silicon (Si) (space group Fd-3m, cubic), (111) coherent twin boundary, biaxially stretched by 2% in the plane, recurring with a period of 34 Å by HSE06 on r2SCAN geometries (remark: not checked against measurements; a shift away from the gap comes only from the repetition) => calculated band gap narrowing -0.012 eV, valence band edge relative to the perfect crystal's -0.004 eV, conduction band edge relative to the perfect crystal's 0.007 eV